Computed values

At the r2SCAN+rVV10 level, a free-standing (010) film of 6 cation layers cut from polar orthorhombic (Pca21) HfO2 (polar axis c, 2×1 cell, bare, doped with 1 Ti for Hf per 53 Å² cell, dopants in the second cation layer at the face with the higher vacuum level before doping) (remark: not checked against measurements) shows a mean effective coordination number of Ti of 5.7, a mean bond length of Ti of 1.954 Å, a mean Bader charge of Ti of 2.34 e and a mean change in the bond vectors far from the dopants of 0.01 Å.